Computed values

LAK run on LiNbO3-type InFeO3 (space group R3c), +2% biaxial strain parallel to (11-20) (remark: not the ground state) finished: magnetic moment = 1.00 Bohr magnetons per atom
PET-OMat-S (machine-learned potential) run on TiMoCoAl (space group F-43m) (remark: without LO-TO splitting) finished: highest-frequency Γ mode without LO–TO splitting = 327 cm⁻¹